formula  symmetry  system  theory  result
LuCuO2  No. 166  -  DFT-r2SCAN  density 7.76 g/cm^3; energy relative to competing phases 31 meV/atom; E_coh per atom 6.05 eV/atom
CsBi(CO3)2  No. 2  -  HSE06 with spin-orbit coupling  CBM spin splitting (HSE06) 0.000 meV; HSE06 band gap including spin-orbit coupling 4.27 eV; HSE06 spin splitting at the valence band maximum 0.000 meV; linear spin-splitting coefficient at the valence band maximum (HSE06) 0.00 eV Å; coefficient of the k-linear term in the conduction-band-edge spin splitting calculated with HSE06 0.00 eV Å; offset of the smallest direct gap above the band gap from the HSE06 hybrid functional with spin-orbit interaction 0.00 eV
Li2Pd  No. 166  -  rev-vdW-DF2  enthalpy of formation -0.28 eV/atom
Be6SnTe8  No. 111  -  DFT-HSE06  theoretical bandgap 0.95 eV
Cs2AgGaBr4Cl2  No. 139  -  r2SCAN+rVV10  enthalpy of formation -1.44 eV/atom
Ta2Fe4ZnSn  P4/mmm  -  r2SCAN+rVV10  net spin moment 0.00 Bohr magnetons per atom
Pt2Ga2O7  No. 12  species: O2, start: crystal  DFT-r2SCAN  weight fraction released as O2 in the first step 3.3 %
MgCu3 (211)  No. 221  -  DFT-r2SCAN  γ_surf 1.38 J/m^2